{"formula": "B14Br2Li10O25", "sg": "F23", "xc": "DFT (r2SCAN)", "formation energy [eV per atom]": -2.53}
{"formula": "Ta", "sg": "Im-3m", "xc": "DFT (r2SCAN)", "colour CIELAB (L*)": 68, "colour CIELAB (a*)": 15, "colour CIELAB (b*)": -3, "colour CIELAB (C*)": 15}
{"formula": "NbPdZn", "sg": "Cmcm", "xc": "DFT (r2SCAN)", "states at the Fermi level per eV per atom of its element (Nb 4d)": 0.72, "states at the Fermi level per eV per atom of its element (Pd 4d)": 0.20, "states at the Fermi level per eV per atom of its element (Zn 3d)": 0.010}
{"formula": "MnNi3Se8", "sg": "R-3m", "xc": "r2SCAN+rVV10", "mean Bader basin volume (Ni) [Å³]": 10.2, "mean Bader basin volume (Mn) [Å³]": 9.9, "mean Bader basin volume (Se) [Å³]": 24.6}
{"formula": "CuLaP2", "sg": "Fmm2", "xc": "DFT (r2SCAN)", "states at the Fermi level per eV per atom of its element (La 5d)": 0.15, "states at the Fermi level per eV per atom of its element (La 4f)": 0.057, "states at the Fermi level per eV per atom of its element (Cu 3d)": 0.096, "states at the Fermi level per eV per atom of its element (P 3p)": 0.22}
{"formula": "Si2Y2Zn", "sg": "P4/mbm", "xc": "DFT (r2SCAN)", "resistivity times mean free path along worst axis [×10⁻¹⁶ Ω m²]": 34.0}
{"formula": "Ga8MgZn2", "sg": "C2/m", "xc": "DFT (r2SCAN)", "elastic constant (C44) [GPa]": 12.2, "elastic constant (C55) [GPa]": 6.6, "elastic constant (C66) [GPa]": 3.7, "elastic constant (C15) [GPa]": -3.7, "elastic constant (C25) [GPa]": 1.5, "elastic constant (C35) [GPa]": -5.1}
{"formula": "AgAlZr", "sg": "Cmcm", "xc": "DFT (r2SCAN)", "interband ε2 (3 eV)": 14, "interband ε2 (5 eV)": 9.8}
{"formula": "Sr2Ca3Pt4", "sg": "P21/c", "xc": "DFT (r2SCAN)", "states at the Fermi level per eV per atom of its element (Sr 4d)": 0.35, "states at the Fermi level per eV per atom of its element (Ca 3d)": 0.26, "states at the Fermi level per eV per atom of its element (Pt 5d)": 0.098}
{"formula": "CRhTa2", "sg": "R-3m", "xc": "DFT (r2SCAN)", "permittivity at 633 nm (ε1)": 2.9, "permittivity at 633 nm (ε2)": 23}
{"formula": "KAmAsS4", "sg": "P21/m", "xc": "r2SCAN+rVV10", "sizes of spin moments (with spin-orbit coupling, Am) [μB]": 6.17}
{"formula": "InNa2ScSe4", "sg": "P2/m", "xc": "DFT (r2SCAN)", "nearest neighbours (Sc–Se) [Å]": 2.73, "nearest neighbours (In–Se) [Å]": 2.75, "nearest neighbours (Na–Se) [Å]": 2.97}
{"formula": "F9In3V2", "sg": "R-3c", "xc": "r2SCAN+U", "density [g/cm³]": 4.37}
{"formula": "Gd5Ir2", "sg": "C2/c", "xc": "DFT (r2SCAN)", "mean Bader basin volume (Gd) [Å³]": 23.3, "mean Bader basin volume (Ir) [Å³]": 36.3}
{"formula": "Al3Np(BO3)4", "sg": "C2", "xc": "DFT (r2SCAN)", "hole mass (along c) [m_e]": 12}
{"formula": "C15H15NO5", "sg": "P-1", "xc": "r2SCAN+rVV10", "electron mass (at 21° from [101]) [m_e]": 5.9, "electron mass (at 27° from the normal to the bc plane) [m_e]": 12, "electron mass (at 21° from b) [m_e]": 31}
{"formula": "Sr3InGaSi2", "sg": "Imm2", "xc": "DFT (r2SCAN)", "states at the Fermi level [per eV per atom]": 0.27}
{"formula": "Rb6AlSb3", "sg": "P21/m", "xc": "r2SCAN+rVV10", "elastic constant (C11) [GPa]": 25.5, "elastic constant (C12) [GPa]": 7.8, "elastic constant (C13) [GPa]": 10.2, "elastic constant (C22) [GPa]": 30.7, "elastic constant (C23) [GPa]": 11.2, "elastic constant (C33) [GPa]": 28.6}
{"formula": "La2Ru", "sg": "Pnma", "case": "99Ru Mössbauer spectrum", "xc": "DFT (r2SCAN)", "isomer shift against Ru metal (Ru) [mm/s]": 0.09, "quadrupole coupling (Ru) [mm/s]": -1.46, "field gradient Vzz (Ru) [×10²¹ V/m²]": -18.8, "field gradient's asymmetry (Ru)": 0.58}
{"formula": "As2La6PSb3", "sg": "C2/m", "xc": "r2SCAN+rVV10", "formation energy [eV per atom]": -1.65}
{"formula": "ordered IrSn0.5Si0.5", "sg": "Pmmn", "xc": "DFT (r2SCAN)", "elastic constant (C11) [GPa]": 296, "elastic constant (C12) [GPa]": 133, "elastic constant (C13) [GPa]": 162, "elastic constant (C22) [GPa]": 423, "elastic constant (C23) [GPa]": 106, "elastic constant (C33) [GPa]": 258}
{"formula": "Ti4AgAl5", "sg": "P4/mmm", "xc": "DFT (r2SCAN)", "formation energy [eV per atom]": -0.37}
{"formula": "AuGd", "sg": "Pm-3m", "xc": "DFT (r2SCAN)", "remark": "metallic, and in good metals electrons carry most of the heat", "bulk over shear modulus": 2.83, "longitudinal sound speed [km/s]": 3.25, "transverse sound speed [km/s]": 1.59, "mean sound speed [km/s]": 1.79, "Debye temperature [K]": 186, "minimum lattice thermal conductivity [W/(m K)]": 0.43}
{"formula": "AuBr2ClRb", "sg": "C2/m", "xc": "r2SCAN+rVV10", "energy above hull [meV/atom]": 0.0, "cohesive energy [eV/atom]": 2.85, "density [g/cm³]": 5.15, "formation energy with spin-orbit coupling [eV/atom]": -1.060}